DFT results

According to r²SCAN, an ultrathin sheet of gallium(II) telluride (keeping the GaSe lattice) has an ionization potential (IP) of 4.66 eV.
According to r²SCAN, an ultrathin sheet of GeSSe (remark: doubtful) has an ionization potential (IP) of 5.99 eV.
According to PBE, an ultrathin sheet of stannic oxide (uniaxially strained in-plane by +2%, normal to a shortest lattice vector, remaining dimensions unchanged) has an ionization potential (IP) of 8.25 eV.
At the PBE level, an ultrathin sheet of CaH2O2 shows an ionization potential (IP) of 4.90 eV.
According to PBEsol, a sheet of ZrSnN2Cl2 (+1% biaxial strain in its plane) has an ionization potential (IP) of 7.04 eV.
At the optB88-vdW level, a sheet of Pt3GeSe4 (remark: doubtful) shows an ionization potential (IP) of 5.72 eV.
At the PBE level, an ultrathin sheet of Ga6TeS2Se3 (remark: doubtful) shows an ionization potential (IP) of 5.74 eV.
According to r²SCAN+SOC, an ultrathin sheet of ordered WSe1.5Te0.5 (+3.2% in-plane biaxial strain) (remark: doubtful) has an ionization potential (IP) of 4.83 eV.